Calculated properties

We ran r²SCAN on MnAl3 (No. 62) and found that its energy above hull is 93 meV/atom, its cohesive energy is 3.63 eV/atom, its states at Fermi level is 0.36 per eV per atom, its unenhanced Sommerfeld coefficient is 3.44 mJ/(mol K²) and its density is 3.79 g/cm³. As measured, MnAl3 (phase not stated) has a density of 3.896 g/cm³ (X-ray).
When Ti2Mo4Si5 (No. 72) is calculated with r²SCAN, the energy above hull is 14 meV/atom.
We ran r²SCAN on Ba3AlO4 (No. 62) and found that its energy above hull is 0.0 meV/atom and its cohesive energy is 5.52 eV/atom.
We ran r2SCAN+rVV10 on AcHIBr (No. 160) and found that its energy above hull is 1 meV/atom.
We ran r²SCAN on Mn5ZnGa2 (No. 139) and found that its energy above hull is 45 meV/atom.
We ran r²SCAN on Rb3K2UO6 (No. 12) and found that its energy above hull is 39 meV/atom, its cohesive energy is 4.39 eV/atom and its density is 4.75 g/cm³.
We ran r²SCAN on B2 TmMg (Pm-3m) and found that its energy above hull is 0.0 meV/atom.
When Sm5Tl3 (No. 140) is calculated with r²SCAN, the energy above hull is 1 meV/atom and the formation energy with spin-orbit coupling is -0.489 eV/atom.